| crystal | symmetry | case | functional | result |
|---|---|---|---|---|
| 1T-GeS2 | P-3m1 | - | DD-RSH-CAM | computed smallest direct gap 2.204 eV |
| sinoite (Si2N2O) | - | -1.5% uniaxial strain along [001] | DFT (r2SCAN) | total energy per atom referenced to zero strain 2.965 meV atom⁻¹; uniaxial stress σ (positive in tension) -4.961 GPa |